crystal & space group & case & theory & remark & result \\
\hline
Ag$_2$CuO & C2/m & - & BEEF-vdW & - & volume 14.7 A^3/atom \\
BaSeS & Cmcm & - & HSE06+D3 & - & calculated minimum direct band gap 2.124 eV \\
In$_3$Y$_4$Mg & - & (100) film, approx. thickness: 10 Å, orientation: {110} (parent cubic basis), substitution: Pb for outermost In & HSE12s & - & density of states within about 0.2 eV of the Fermi energy 0.616 states/eV per atom \\
ordered FeGa$_{0.5}$Al$_{0.5}$ & P4/mmm & neutral vacancy on the aluminum sublattice (V$_{Al}$), periodic cell with 32 atoms & DFT (PBEsol) & - & density of states within about 0.4 eV of the Fermi energy 0.967 states/eV per atom; spin polarization near the Fermi level -35.97 %; maximum local spin moment 1.739 Bohr magnetons \\
Al$_3$Ag$_2$Sr & P6/mmm & - & SOGGA11 & - & density of states within about 0.4 eV of the Fermi energy 0.286 states/eV per atom \\
In$_3$Rh$_2$Hf$_3$ & P31m & neutral vacancy on the indium sublattice (V$_{In}$), 48-atom host supercell, chemical potentials taken from the elemental phases & DFT (PBEsol) & - & energy of formation 2.30 eV \\
ScIn3Cr2O12 & Amm2 & - & LAK & doubtful & hole eff. mass (directional harmonic avg.) 1.469 m_e \\
In$_7$Zn & Fm-3m & magnesium substitutional on zinc (Mg$_{Zn}$), 1 out of 4 & DFT (r2SCAN) & - & unit-cell edge length a 9.273 angstrom; average distance from the dopant site to its 12 nearest neighbors 3.309 angstrom; atomic volume change ΔΩ/Ω$_0$ 0.581 % \\
ordered YTe$_{0.5}$Se$_{0.5}$ & P4mm & (110) surface plane, 5.8 Å thick film & DFT (r2SCAN) & - & density of states within about 0.2 eV of the Fermi energy 0.472 states/eV per atom \\
Sn$_2$Al$_3$CoY$_3$ & P-62m & (10-10) surface plane, 12.4 Å thick film & DFT (r2SCAN) & - & density of states within about 0.2 eV of the Fermi energy 0.535 states/eV per atom \\
CuCo$_9$WTa & R3m & zirconium substitutional on tantalum (Zr$_{Ta}$), 1 out of 4 & DFT (PBEsol) & - & density of states within about 0.4 eV of the Fermi energy 1.088 states/eV per atom; spin polarization near the Fermi level -45.02 %; net spin magnetic moment per cell 33.58 Bohr magnetons; maximum local spin moment 1.318 Bohr magnetons \\
LuScO3 & Pnma & (100) surface, 8.4 Å film & DFT (r2SCAN) & - & valence band maximum below the vacuum level 6.03 eV \\
Pd3Ag5 & Cmmm & Au substituting for Ag (site 2 of 3), 1 in 20 & HSE12s & - & density of states within about 0.4 eV of the Fermi energy 0.225 states/eV per atom \\
C54 titanium digermanide & Fddd & (001) surface plane, 6.5 Å thick film & DFT (PBEsol) & - & E$_{vac}$ − E$_F$ 4.13 eV \\
ZrNb2Mo2 & Cmcm & (001) surface, 9.3 Å film & r²SCAN+rVV10 & - & E$_{vac}$ − E$_F$ 4.59 eV \\
TaHfVC$_3$ & P3m1 & neutral vacancy on the hafnium sublattice (v$_{Hf}$) (site 1 of 2), 48-atom host supercell, chemical potentials taken from the elemental phases & hybrid DFT (HSE06) & doubtful: it includes the strain energy of another functional's geometry & energy of formation 6.29 eV \\